crystal & symmetry & case & functional & remark & computed band gap [eV] & observed \\
\hline
C5H8F4N2O & No. 15 & - & DFT-HSE06 & - & 6.40 & - \\
Cr4ZrSe8 & P-3m1 & on the lattice of Cr4TiSe8 & DFT-PBEsol & - & 0.00 & - \\
Ru5Co intermetallic & No. 65 & - & PBEsol+DMFT & - & 0.00 & - \\
Mo2C & I4/mcm & - & SG4 & - & 0.00 & Mo2C (hexagonal, L'3 type, P63/mmc): band gap = 0 eV (a metal, no gap) \\
CaAg2SnTe4 & I-42m & - & DD-RSH-CAM & - & 1.50 & - \\
GeAs2Te4 & No. 166 & - & GW (G₀W₀@r2SCAN) & doubtful & 0.24 & - \\
NaCrF6 (sodium chromium fluoride) & No. 225 & on the lattice of NaMoF6 & PBEsol+DMFT & - & 0.00 & - \\
TiGa7 intermetallic & No. 225 & -0.5% biaxial strain in the (001) plane & DFT-HSE06 & - & 0.00 & - \\